First-principles data

Q: What does r2SCAN give for Al20Li4O31 (space group #146) (element: O)?
A: The average screening-induced shift of the oxygen 1s level is 2.73 eV.

Task: estimate the r2SCAN result for Mn7FeO18N (space group #1) (element: O).
Answer: average screening-induced shift of the oxygen 1s level 0.62 eV

Task: estimate the r2SCAN result for BiCu2O6P (space group #62) (element: O).
Answer: average screening-induced shift of the oxygen 1s level 1.58 eV